{"formula": "F interstitial near the amorphous Al₂O₃/amorphous InGaZn₄O₇ interface", "case": "0.9 Å into the amorphous Al2O3 from interface 1, bonded to 1 Al + 1 Ga + 1 Zn at charge -1", "xc": "HISS", "remark": "one site in one model; shallow levels aren't counted", "equilibrium charge state over the entire bandgap of amorphous InGaZn₄O₇ [e]": -1}